r²SCAN+rVV10 gives SiC(110) (F-43m) grown on CaZn2As2(10-11) a work of separation per unit area of 1.22 J/m², a shortest nearest-neighbor distance across the interface of 2.00 Å and an interface dipole (ID) of 1.50 eV.
r²SCAN+rVV10 predicts that Mg(10-11) grown on FeRh(110), fit 2 has a work of separation per unit area of 2.75 J/m², a shortest nearest-neighbor distance across the interface of 2.63 Å and a contact potential difference Φ(film) − Φ(substrate) of -1.05 eV.
r²SCAN+rVV10 predicts that RuAl2(111) grown on hexagonal BN(0001) has a work of separation per unit area of 0.360 J/m², a shortest nearest-neighbor distance across the interface of 3.08 Å and an interface dipole (ID) of 0.839 eV.
r²SCAN+rVV10 predicts that rhombohedral Al2O3(0001) grown on AlAs(111)A has a work of separation per unit area of 1.43 J/m², a shortest nearest-neighbor distance across the interface of 1.88 Å and an interface dipole (ID) of -1.51 eV.
r²SCAN+rVV10 predicts that Pt(110) grown on MoN(10-11), fit 3 has a work of separation per unit area of 3.90 J/m², a shortest nearest-neighbor distance across the interface of 1.99 Å and a contact potential difference Φ(film) − Φ(substrate) of 1.57 eV.
r²SCAN+rVV10 predicts that Pm-3m TiIr3(100) on C2/c BiO2(100) (remark: this method failed a lab check: work of separation) has a work of separation per unit area of 4.98 J/m².
r²SCAN+rVV10 gives Ag3Sn(001) grown on Ge2Sb2Te5(0001) (remark: this method failed a lab check: work of separation) a work of separation per unit area of 0.518 J/m².
r²SCAN+rVV10 gives P63/mmc WSe2(0001) on P63mc GaN(0001)A a work of separation per unit area of 0.608 J/m², a shortest nearest-neighbor distance across the interface of 2.82 Å and an interface dipole (ID) of -0.00392 eV.
r²SCAN+rVV10 predicts that CoSi(100) grown on AgAlSe2(101) (remark: this method failed a lab check: work of separation) has a work of separation per unit area of 1.29 J/m².
r²SCAN+rVV10 gives TiO(201) grown on MgB7(010) (remark: this method failed a lab check: work of separation) a work of separation per unit area of 2.61 J/m².
r²SCAN+rVV10 gives La2O2Te(102) grown on NaLuS2(10-14) a work of separation per unit area of 0.899 J/m², a shortest nearest-neighbor distance across the interface of 2.09 Å and an interface dipole (ID) of -0.955 eV.
r²SCAN+rVV10 gives OsAs2(010) grown on CuInSe2(103) a work of separation per unit area of 0.954 J/m², a shortest nearest-neighbor distance across the interface of 2.34 Å and an interface dipole (ID) of -0.0645 eV.